Calculated properties

* YBiO2S (P3m1): r2SCAN shifted to the HSE06 gap with spin–orbit coupling n⊥c (λ = 589 nm) 2.79, refractive index for 589 nm light polarised parallel to the c-axis 2.89
* nickel zinc germanide NiZnGe (F-43m, no. 216): r2SCAN meta-GGA D(EF) 0.42 per eV per atom
* calcium nickel oxide CaNi2O4 (P2/c, no. 13): r2SCAN+U G-modulus 58.3 GPa, Young modulus 153 GPa, Poisson's ratio 0.32, theoretical density 4.70 g cm⁻³, bulk modulus −V(∂P/∂V) 137 GPa, universal anisotropy index A^U 1.3
* rubidium ytterbium iron selenide RbYbFeSe3 (Cmcm, no. 63): r2SCAN+rVV10 occupied Fe 3d band center relative to the valence band maximum -4.14 eV, 4p-projected electron count per Se site in the occupied bands 4.8, occupied Se 4p band center relative to the valence band maximum -2.94 eV
* intermetallic Rh4Zn2GaSn (P4/mmm, no. 123): r2SCAN meta-GGA G-modulus 90.3 GPa, Young modulus 235 GPa, Poisson's ratio 0.30, theoretical density 10.7 g cm⁻³, bulk modulus −V(∂P/∂V) 200 GPa, universal anisotropy index A^U 0.09
* nickel gallium antimonide Ni8GaSb2 (C2/m, no. 12): r2SCAN meta-GGA mean atoms-in-molecules (AIM) charge on Ni -0.11 e, mean atoms-in-molecules (AIM) charge on Ga 0.40 e, mean atoms-in-molecules (AIM) charge on Sb 0.24 e
* lomonosovite (Na5Ti2Si2O9(PO4)): r2SCAN meta-GGA C44 51.7 GPa, C55 39.3 GPa, C66 61.8 GPa, C14 4.5 GPa, C15 4.8 GPa, C16 -4.6 GPa
* Sr4Au2N (I4/mmm): r2SCAN meta-GGA average volume per atom 29.4 Å^3/atom
* rubidium silver technetium oxide RbAgTc2O8 (C2/m, no. 12): r2SCAN meta-GGA n-type DOS effective mass 6.1 mₑ, NC (300 K) 3.8e+20 cm⁻³, gap to the next-higher conduction band 0.13 eV, hole effective mass 6.4 mₑ, valence-band density-of-states effective mass 11 mₑ, effective DOS Nv (T = 300 K) 9.5e+20 cm⁻³
* thallium bismuth scandium telluride Tl3BiSc2Te6 (C2/m, no. 12): r2SCAN+rVV10 6s-projected electron count per Tl site in the occupied bands 1.9, occupied Tl 6s band center relative to the valence band maximum -5.70 eV, 6p-projected electron count per Tl site in the occupied bands 1.1, 6s-projected electron count per Bi site in the occupied bands 2.0, occupied Bi 6s band center relative to the valence band maximum -11.62 eV, 6p-projected electron count per Bi site in the occupied bands 2.5
* AlRuO4 (P21/c): r2SCAN meta-GGA compression modulus 234 GPa
* lanthanum bismuth copper sulfide La2BiCuS5 (Pnma, no. 62): r2SCAN meta-GGA C11 96.6 GPa, C12 49.0 GPa, C13 52.4 GPa, C22 151 GPa, C23 57.9 GPa, C33 115 GPa
* terbium beryllium phosphide TbBe3P3 (R-3, no. 148): r2SCAN meta-GGA average volume per atom 16.4 Å^3/atom
* AlNbO4 (Pbcn): r2SCAN meta-GGA effective mass of holes in the a direction 1.4 mₑ, mh* (∥ c) 1.4 mₑ, mh* along b 4.5 mₑ
* Eu2BN2I (R-3m, no. 166): HSE06 hybrid DFT calculated minimum direct band gap 1.91 eV
* barium strontium lanthanum telluride Ba4SrLa3Te8 (R-3m, no. 166): r2SCAN+rVV10 lightness in the CIE L*a*b* color space 44, a* value 0.00, CIE 1976 b* coordinate -17, chroma (C*ab) 17